Simulation summary

HSE06 + spin-orbit coupling predicts that Sn3Rh9Y3Si2 (P-62m, hexagonal) has an intrinsic thermopower at 300 K of -4 uV/K and an intrinsic thermopower at 600 K of -8 uV/K.
r2SCAN meta-GGA predicts that Zn3AuIr2Zr3 (P-62m, hexagonal) has a magnitude of the Ir quadrupole coupling constant of 671 MHz, a highest zero-field quadrupole resonance frequency of the Ir nuclei of 336 MHz, a principal EFG component Vzz at the Au site of 24.0 ×10²¹ V/m², an EFG asymmetry (Au) of 0.00, a magnitude of the Au quadrupole coupling constant of 317 MHz and a highest zero-field quadrupole resonance frequency of the Au nuclei of 159 MHz.